Computed values

Calculations on the band of the O-H stretch of OH bonded to Si (one mode per cell) at the reacting site after the step H2O(g) → OH* + H* (at two bonded surface atoms (bare Si and bare Si)) on otherwise H-terminated Si(110) (in-plane cell area of 1.3 nm²) with r²SCAN+rVV10 (remark: the product may have lower forms) yield a mean length of the stretching bonds of 0.964 Å and a Cartesian force constant between the bond's two atoms (along the bond) of 48.3 eV/Å².

With GGA-PBEsol, we obtain for the band of the O-H stretch of hydrogen-bonded OH bonded to two Hf (2 modes per cell) at the reacting site before the step O-H* + Si2Cl6 → O-Si(SiCl3)Cl2* + HCl (SiCl3 = trichlorosilyl) on hydroxylated monoclinic HfO<sub>2</sub>(-111) slab carrying 2.3 bridging and 2.3 terminal OH groups per square nanometer (in-plane cell area of 1.3 nm²) a mean length of the stretching bonds of 1.030 Å.

Calculations on the band of the O-H stretch of weakly hydrogen-bonded OH bonded to Si (the higher in wavenumber of 2 such; 2 modes per cell) at the reacting site before the step O-H* + RuCp2 → O-Ru(C5H5)* + CpH on α-cristobalite SiO2(101) with 4.9 single silanols per nm² (1.6 nm² cell) with r²SCAN+rVV10 yield a mean length of the stretching bonds of 0.964 Å, a Cartesian force constant between the bond's two atoms (along the bond) of 48.9 eV/Å² and a hydrogen-bond length from H to O of 2.55 Å.

With GGA-PBEsol, we obtain for the band of the symmetric Si-C stretch of CH3 bonded to Mo and Si (one mode per cell) at the reacting site before the step Cl* + SiMe3* → SiMe3Cl (earlier: SiMe3Cl dissociates at its bond to Cl) on clean Mo(110) surface (in-plane cell area of 1.1 nm²) a mean length of the stretching bonds of 1.919 Å.

With r²SCAN+rVV10, we obtain for the band of the symmetric N-C stretch of CH3 bonded to N (4 modes per cell) at the reacting site after the step Hf(NMe2)4 → Hf(NMe2)3* + NMe2* on clean Ru(0001) surface (in-plane cell area of 1.0 nm²) (remark: the product may have lower forms) a mean length of the stretching bonds of 1.460 Å and a Cartesian force constant between the bond's two atoms (along the bond) of 18.7 eV/Å².

Calculations on the band of the O-H stretch of hydrogen-bonded OH bonded to two Al (the lower in wavenumber of 2 such; one mode per cell) at the reacting site after the step O-H* + MoOCl4 → O-MoOCl3* + HCl on hydroxylated α-Al2O3(0001), with 15.3 bridging OH per nm² (1.4 nm² cell) with rev-vdW-DF2 (remark: the product may have lower forms) yield a mean length of the stretching bonds of 0.984 Å.

With rev-vdW-DF2, we obtain for the band of the O-H stretch of hydrogen-bonded OH bonded to Si (the higher in wavenumber of 2 such; 2 modes per cell) at the reacting site after the step O-H* + Hf(NMe2)4 → O-Hf(NMe2)3* + HNMe2 on β-Si3N4(0001) with 6.0 OH and 6.0 NH per nm² (1.5 nm² cell) (remark: the product may have lower forms) a mean length of the stretching bonds of 0.990 Å.

With GGA-PBEsol, we obtain for the band of the Ga-O stretch of OH bonded to Ga and In (one mode per cell) at the reacting site after the step O-MoO2Cl* + H2O → O-MoO2(OH)* + HCl (earlier: MoO2Cl2 binds at O-H and loses Cl as HCl) on InGaZnO<sub>4</sub> (amorphous, surface OH: 6.9 nm⁻²) (in-plane cell area of 1.2 nm²) (remark: one small patch, and a learned potential made the glass; the product may have lower forms) a mean length of the stretching bonds of 1.899 Å.

With GGA-PBEsol, we obtain for the band of the symmetric C-H stretch of CH3 bonded to Ir (one mode per cell) at the reacting site after the step SiMe3* → SiMe2* + Me* (earlier: SiMe3(NMe2) dissociates at its bond to NMe2) on clean Ir(111) surface (in-plane cell area of 1.0 nm²) (remark: the product may have lower forms) a mean length of the stretching bonds of 1.102 Å.

Calculations on the band of the Mo-F stretch of F bonded to Mo (one mode per cell) at the reacting site after the step MoF6 → MoF5* + F* on clean Rh(111) surface (in-plane cell area of 1.0 nm²) with GGA-PBEsol (remark: the product may have lower forms) yield a mean length of the stretching bonds of 1.844 Å.

With rev-vdW-DF2, we obtain for the band of the O-H stretch of weakly hydrogen-bonded OH bonded to two Zr (2 modes per cell) at the reacting site after the step O-H* + HfCl4 → O-HfCl3* + HCl on hydroxylated m-ZrO<sub>2</sub>(001) surface at a bridging OH coverage of 7.5 nm⁻² (in-plane cell area of 1.1 nm²) (remark: the product may have lower forms) a mean length of the stretching bonds of 0.976 Å.

With GGA-PBEsol, we obtain for the band of the Hf-N stretch of N bonded to two C and Hf (mixed with the rock of CH3 bonded to C; the highest in wavenumber of 3 such; one mode per cell) at the reacting site after the step O-H* + Hf(NEtMe)4 → O-Hf(NEtMe)3* + HNEtMe on Ge(100)-2×1 saturated with one OH and one H per dimer (OH groups aligned on one side of the row) (in-plane cell area of 1.3 nm²) (remark: the product may have lower forms) a mean length of the stretching bonds of 2.016 Å.